Simulation summary

We ran GFN1-xTB (tight binding) on CSi2N4 (P21/m) and found that its mean electron mass is 0.86 m_e.

When monoclinic Hf3ZrS8 (C2/m) (+2% axial strain in the [001] direction) is calculated with PBE+D3(BJ) (remark: doubtful), the mean electron mass is 0.56 m_e.

We ran PBEsol on YInAlN3 (Imm2) and found that its mean electron mass is 0.17 m_e.

When hexagonal strontium zirconate (P63/mmc) is calculated with RPBE, the mean electron mass is 0.66 m_e.

When LaScAl2O6 (Imm2) is calculated with PBEsol, the mean electron mass is 1.60 m_e.

We ran mBJ on triclinic nickel(II) hexafluoroantimonate (P-1) and found that its mean electron mass is 1.18 m_e.

When cotunnite-type calcium hydride (Pnma) (-0.8% biaxial strain parallel to (010)) is calculated with PBE (remark: doubtful: the result may have an error that comes from the set-up or the analysis), the mean electron mass is 0.75 m_e.

When LiTaF3 (R-3) is calculated with PBEsol (remark: doubtful), the mean electron mass is 0.22 m_e.

When orthorhombic Sr2TiPbO6 (Amm2) is calculated with r2SCAN (remark: doubtful), the mean electron mass is 0.77 m_e.

We ran r2SCAN on rhombohedral InAlP2 (R3m) (+1.2% axial strain in the [11-20] direction) and found that its mean electron mass is 0.37 m_e.

We ran LAK on orthorhombic Hf3SiO8 (Immm) (-0.75% biaxial strain parallel to (100)) and found that its mean electron mass is 0.92 m_e.

When MgZn6O7 (Imm2) (+1% biaxial strain in the (001) plane) is calculated with PBE, the mean electron mass is 0.17 m_e.